Computed values

When a Ga atom (bonded to 6 O at 1.89 to 2.29 Å; 3.3 Å from the defect's centre; 0.2 Å into the amorphous InGaZn4O7 from the interface) at an O vacancy with added NH (charge +6; 1.6 Å into the amorphous InGaZn4O7 from the interface) in a stack of all-amorphous HfO2-on-InGaZn4O7 stack is calculated with DFT-HSE06 (remark: one small model of the interface; includes a wider rearrangement of the stack; an unsure alignment; atoms move off their sites; the passivant doesn't stay bonded at the defect), the IAO partial charge on Ga in the ground state is 0.97 e.

We ran DFT-HSE06 on a Ga atom (bonded to 3 O at 1.77 to 1.80 Å and 1 S at 2.28 Å; bonded to the added S; 1.0 Å into the amorphous InGaZnO4 from the interface) at an O vacancy with added S (charge +2; 1.6 Å into the amorphous InGaZnO4 from the interface) in a stack of all-amorphous Al2O3-on-InGaZnO4 stack (remark: one small model of the interface) and found that its IAO partial charge on Ga in the ground state is 1.03 e.